Compound	Symmetry	Case	Method	Remark	Result
α-cristobalite SiO2(101) with 4.9 single silanols per nm²	-	reaction O-SiMe2(OMe)* + H2O → O-SiMe2(OH)* + MeOH (co-reactant's ligand exchange; following O-H* + SiMe2(OMe)2 → O-SiMe2(OMe)* + MeOH; the grafted Si is bonded to one O of the surface), 1.63 nm² cell	r2SCAN+rVV10	-	equilibrium length of the product's newly created Si-O bond 1.65 Å; equilibrium length of the product's newly created H-O bond 0.98 Å
W_Ni substitutional defect at the (101) twin boundary of MnP-type NiSi	-	areal solute density 1.98 atoms/nm²	PBEsol + Landauer transport	the same calculation in r2SCAN missed its lab check on pure metals' clean boundaries; a lower structure may exist; may not be converged	added area-specific resistance vs. the undoped boundary 1.22 fΩ m²; specific resistance 2.83 fΩ m²; ⟨R⟩, average electron reflection probability 64.2 %; Landauer conductance divided by cross-sectional area 0.2268 ×10¹⁵ S/m²
amorphous InGaZnO₄ with 6.9 OH groups/nm²	-	N atom (bonded to 2 C and Ga, and to Ga of the surface) of intact adsorbed Ga(NMe2)3, θ = 0.86 nm⁻²	r2SCAN+rVV10	one small patch, and a learned potential made the glass; the surface is metastable, as it has a lower form; a bond of the surface opens	N–C bond length 1.48 Å; N–Ga bond length 2.00 Å; N(adsorbate)-Ga(surface) bond distance 1.99 Å; vertical distance above the highest heavy atom of the adsorbate-free surface 0.8 Å
Al₂O₃ on InGa₃Zn₂O₈ (both amorphous)	-	O vacancy with added 2 H (charge +2; 0.1 Å into the amorphous Al2O3 from the interface; nearest its centre are H at 0.6 Å, H at 1.4 Å and Al at 1.8 Å) in a stack	PBEsol on HSE06 geometries	atoms' shifts narrowly missed their lab check; one small model of the interface; includes a wider rearrangement of the stack	O 1s ΔBE due to the defect (initial state, single atom, r = 4.1 Å from the defect centre) 0.52 eV
carbon (C)	Fd3̄m	Cu interstitial at the (111) intrinsic stacking fault, q = +1	r2SCAN (VASP)	-	QTAIM charge of Cu at the energetically most favorable site in the fault 0.8 e; minimum Cu–C separation for the most stable site within the fault 1.801 Å; Bader charge of Cu far from the fault 0.7 e; distance from Cu to its nearest C neighbor in the bulk-like region far from the fault 1.703 Å
lone Ge ad-atom on Ag(111)	-	-	r2SCAN+rVV10	-	closest Ag separation at the diffusion saddle point (lowest-barrier hop) 2.50 Å; height above the topmost atom of the clean surface at the saddle point of the lowest-barrier hop 1.87 Å; Bader charge at the saddle point for the most favorable hop 0.17 e; magnitude of the Hirshfeld atomic spin population N↑ − N↓ of the adatom at the easiest hop's saddle point 0.00 Bohr magnetons
NH₂ on ruthenium(0001) with a Me-amd precoverage of 3.1 per nm²	-	1.59 nm² cell, Me-amd: N,N'-dimethylacetamidinate	RPBE//rev-vdW-DF2	the same calculation in rev-vdW-DF2 missed its lab check on clean surfaces	reaction energy of formation from gaseous NH₃ and gaseous H₂ 0.28 eV
diamond-cubic germanium	Fd3̄m	substitutional copper atom (CuGe), at the measured lattice, charge 0, spin 1/2, about Cs symmetry, nucleus: Ge with 1 Cu at 2.30 Å and 3 Ge at 2.45 Å, 2.3 Å from the atom with the most spin	r2SCAN on HSE06 geometries	probably depends on the cell's size; sensitive to the k-mesh	atomic spin population (Voronoi partitioning) 0.003 electrons
rutile germania	-	arsenic substitutional on germanium (AsGe), charge 0, spin 1/2, about D2h symmetry	PBEsol on HSE06 geometries	this charge is never the stable one	N↑ − N↓ summed over all As atoms 0.23 electrons; N↑ − N↓ summed over all Ge atoms 0.14 electrons; N↑ − N↓ summed over all O atoms 0.63 electrons
CH₂CHCH₂-precovered Rh(111) (3.0 CH₂CHCH₂ per nm²) with adsorbed (CH₃)₃CNH₂	-	slab cell with a surface area of 1.01 nm²	rev-vdW-DF2	this method missed its lab check on clean surfaces; the layer rearranges into a higher form than its reference, and a lower one may exist	energy of adsorption (negative = exothermic) -0.70 eV; adsorption energy penalty vs. the clean surface (positive = weaker binding) 0.74 eV
gaseous SbHCl	-	name: chlorohydridoantimony	binary-encounter-Bethe (BEB) theory on G0W0 levels//ωB97X-D3(BJ)	not checked against measurements	total EI cross section (70 eV) 8.82 Å²; total EI cross section (100 eV) 8.11 Å²; total EI cross section (200 eV) 5.94 Å²; total EI cross section (500 eV) 3.27 Å²; total EI cross section (1000 eV) 1.93 Å²
wurtzite AlN	P63mc	Hf on Al's site next to Zr on Al's site, charge 0, spin 1, about Cs symmetry, nucleus: Hf with 5 N at 2.05 to 2.88 Å, part of the defect, 2.84 Å from the atom with the most spin	PBEsol on HSE06 geometries	hardly checked against measurements for such a metal; the ground state is unsure; the orbital term is left out, and may be large; the isotropic part lacks core polarization	A_iso(¹⁷⁷Hf) 15.0 MHz; ¹⁷⁷Hf dipolar HFC A_dip (A∥ = A_iso + 2A_dip) -5.76 MHz
layered hexagonal (held flat) AlN with C on 2.08% of the anion sites and O on 2.08% of the anion sites	-	stress-free, Al48CN46O cell	HSE06 on r2SCAN+rVV10 geometries	this method missed its lab check	calculated band gap (counting any defect levels) 4.6 eV
palladium silicide (Pd₂Si)	P6̄2m	cobalt diffusion via vacancies, Pd-site substitutional–vacancy pair, vacancy also on the Pd site	RPBE on r2SCAN geometries	not checked against measurements; a lower path may be missing; activation energies built on it missed their lab check	migration energy in the (001) plane 1.44 eV; upper bound on the migration barrier for three-dimensional diffusion 1.44 eV; maximum saddle-point energy of the dopant-moving jumps, with the lowest dopant–vacancy pair as zero 1.44 eV
the reaction CH3CH(CH3)OH* → CH3CH(CH2)OH* + H* on Mo(110) precovered with 2.3 (EtCp) per nm²	-	1.75 nm² cell	harmonic transition-state theory on RPBE//rev-vdW-DF2	may be too fast, as any rise to the separated fragments isn't counted; the reactant is unbound in this method, so this means little	log10 of the forward rate constant in s⁻¹ at 200 °C -3.2; log10 of the forward rate constant in s⁻¹ at 300 °C -0.5; log10 of the forward rate constant in s⁻¹ at 400 °C 1.4
Ni replacing Cu at the (112)[11̄0] STGB in θ-CuAl₂	-	Γ = 1/0.83 atoms/nm²	PBEsol	not checked against measurements; the fracture surfaces are metastable	Rice-Wang ΔW_sep per solute, most favorable free-surface site on either side of the fracture (< 0 embrittling) 0.39 eV
reaction of H₃PO₄ with AlCl₂(H₂O)–OAl(OH)₂(H₂O) (model compound for Al₂O₃) that cleaves the Al–O linkage in aqueous solution	-	3 additional explicit H₂O, etchant at 1 mol L⁻¹, path starting with binding of the new group at the metal center	LC-ωPBE-D3(BJ)/SMD//B3LYP-D4	this method missed its lab check; includes the metal's uptake of water; the metal may hold too few waters; forms with a further bridge, which can be much lower, were left out	reactant-complex free energy at 25 °C, referenced to the free reactants -42.3 kJ/mol; ΔG_TS1 relative to the sum of the isolated reactants (Al–O bond making, T = 25 °C) -19.0 kJ/mol; free energy at 25 °C of the intermediate with the bond unbroken and a new non-aqua ligand on the metal centre, relative to the isolated reactants -51.9 kJ/mol; G(TS2) − G(separated reactants) for the Al–O bond-breaking step at 25 °C -19.1 kJ/mol; ΔG of the product complex vs. separated reactants (25 °C) -48.6 kJ/mol
a-InGaO (In:Ga = 1:2)	-	O atom (neighbours Ga at 1.83 Å (which has 4 O), Ga at 2.04 Å (5 O), Ga at 2.06 Å (5 O), Ga at 2.10 Å (5 O)), defect-free quenched configuration #8, spectral broadening 1 eV, measured ZnO peak used as the energy calibration standard	LAK with a full core hole on r2SCAN geometries	not checked against measurements; a learned potential made the glass	O K-edge absorption cross section at the 1st of 2 peaks 1.22 Mb; peak absorption cross section at the oxygen K edge (2nd peak out of 2) 0.80 Mb
hydroxylated monoclinic HfO2(-111), with 2.3 terminal OH and 2.3 bridging OH per nm²	-	band of the bend of CH bonded to two C and Hf (mixed with the C-C stretch of CH bonded to two C and Hf; the 4th highest in wavenumber of 6 such; 4 modes per cell) at the reacting site after the step O-H* + HfCp2Cl2 → O-Hf(C5H5)2Cl* + HCl, 1.3 nm² cell	r2SCAN+rVV10	the product may have lower forms	contrib. of named motion to band 61 %
a-In–Ga–Zn–O with cation ratio In:Ga:Zn = 2:1:3	-	O atom (bonded to 2 In and 1 Ga; to 3 In and 1 Ga without the defect; 3.93 Å from the defect) at an O vacancy holding one H (charge -1; as H on metal; the missing O was bonded to 2 In, 1 Ga and 1 Zn; nearest metals In at 2.0 Å, In at 2.2 Å, Zn at 2.5 Å, Ga at 3.0 Å and Zn at 3.1 Å)	HSE06 on r2SCAN geometries	such values missed their lab check; a learned potential made the glass; metals trap two of the electrons, and in HSE06 such forms are almost never as stable as charge +1	NQCC C_Q for ¹⁷O 4.24 MHz
tetragonal STO	I4/mcm	osmium substitutional on titanium (OsTi), charge +2, spin 1, about C1 symmetry, nucleus: Ti with 6 O at 1.88 to 2.01 Å, 3.94 Å from the atom with the most spin	DD-PBE0 on HSE06 geometries	hardly checked against measurements for such a metal; some of the distortion may be the host's own	isotropic hyperfine parameter a for ⁴⁷Ti 0.82 MHz; ⁴⁷Ti anisotropic hyperfine coupling b (A∥ = a + 2b) -0.05 MHz
HNMe2 adsorbed on 4H-SiC(000-1), with one H on each top C atom	-	coverage 1.02 per nm², intact	r2SCAN+rVV10	-	Bader net charge on the adsorbed molecule or its fragments -0.01 e; vacuum level shift upon adsorption 0.23 eV
freestanding Hf₀.₅Zr₀.₅O₂ membrane with (101) faces and 8 cation layers, derived from the polar oIII polymorph (Pca2_1)	-	spontaneous polarization along c, Hf/Zr/Hf/Zr plane sequence, 2 H₂O/37 Å² adsorbed on each face, 1 H⁺/37 Å² shifted from the + face to the − face	PBEsol on r2SCAN+rVV10 geometries	not checked against measurements; the bare film is only metastable	cumulative H₂O adsorption energy per cell on the initially bare film (negative if energetically favoured) -7.523 eV
a-In–Ga–Zn–O with cation ratio In:Ga:Zn = 1:2:1	-	O atom (bonded to 2 Ga and 1 Zn; 3.25 Å from the defect) at an O vacancy holding one H (charge +1; as H on metal; the missing O was bonded to 2 Ga and 1 Zn; nearest metals Ga at 1.6 Å, Zn at 2.6 Å, Ga at 2.7 Å, Ga at 2.9 Å and Ga at 3.1 Å)	r²SCAN	not checked against measurements; a learned potential made the glass; without the cell's charged background, about 0.2 eV higher per unit of positive charge; with the core hole its sign may differ	initial-state O 1s core-level binding energy shift relative to the O average in the defect-free film -0.01 eV; initial-state oxygen 1s core-electron binding energy minus that of the same atom without the defect 0.10 eV
zinc-blende CdTe	F-43m	interstitial Ru	r2SCAN+rVV10 with HSE06 band edges	a lower state may be missing; spin-orbit coupling matters here, and is left out; less sure for a partly filled d or f shell	(2+/+) double donor level above the valence band 0.31 eV; (2+/+) double donor level below the conduction band 1.27 eV; (+/0) donor level above the valence band 1.11 eV; (+/0) donor level below the conduction band 0.46 eV
bulk GaN (P63mc) in which tin occupies 6.25% of the nitrogen positions (impurity density 2.7×10²¹ cm⁻³)	-	periodically repeated neutral dopants, lattice constants fixed at the undoped r2SCAN values, no SOC	LAK on r2SCAN geometries	not checked against measurements	calculated ΔE_g on doping (host-like band edges) 0.032 eV
the reaction CH3C(CH2)(CH3)NH2* → CH3C(CH2)2NH2* + H* on Pt(111)	-	-	RPBE//rev-vdW-DF2	-	barrier height from the adsorbed reactant to the transition state 0.93 eV
NF₃ precursor or reactant on an unpassivated β-Si₃N₄(0001) surface	-	intact molecule, surface coverage 0.67 nm^-2	HSE06-D3//r2SCAN+rVV10	not checked against measurements; the surface is metastable, as it has a lower form; at best metastable, as a reacted form is lower in r2SCAN+rVV10	adsorption energy, defined as E(adsorbate/surface) − E(surface) − E(free adsorbate) -0.58 eV
freestanding ZrO₂ membrane with (011) faces and 8 cation layers, derived from the polar oIII polymorph (Pca2_1)	-	[001] polar axis, 1×2 in-plane cell, 1 F⁻ per 76 Å² cell added to the positive side, each paired with one F replacing O on the negative side	r2SCAN+rVV10	not checked against measurements; it may have no barrier to the lower form; only metastable	vacuum-level shift on going from the negatively to the positively polarised face -0.10 eV
α-Al₂O₃(0001) hydroxylated to 15.3 bridging OH/nm²	-	reaction O-H* + Si(NMe2)4 → O-Si(NMe2)3* + HNMe2 (first ligand exchange), A_cell = 1.37 nm²	r2SCAN+rVV10	-	highest occupied level of the slab relative to the vacuum level before the reaction -5.57 eV; vacuum-referenced LUMO level of the slab prior to the reaction -0.60 eV; μ_z(TS) − μ_z(initial surface) per cell with z pointing out of the surface 0.12 e Å; Hirshfeld partial charge of the reacting O at the TS -0.37 e
hydroxylated h-La₂O₃(0001) with 10.0 OH/nm²	-	reaction OH* + EtSH → SEt* + H2O (surface group's replacement), in-plane supercell area 1.20 nm²	RPBE//r2SCAN+rVV10	not checked against measurements; a barrierless path may exist; a higher saddle may lie on the way; a lower path may exist; the product isn't quite the equation's; the saddle covers only a later part of the step	highest minimum-to-saddle barrier 0.10 eV
Ti(0001) with 3.4 Br per nm² on its terrace	-	etch step *TiBr2 + *Br → TiBr3(g) (the Ti is an adatom, and takes Br from the terrace), 1.19 nm² cell	rev-vdW-DF2//r2SCAN+rVV10	not checked against measurements; its electronic state is in doubt; r2SCAN+rVV10's magnetism here may be an artefact; the open-shell product is less sure	reaction energy to the separated products 5.36 eV; desorption energy of the product molecule 5.28 eV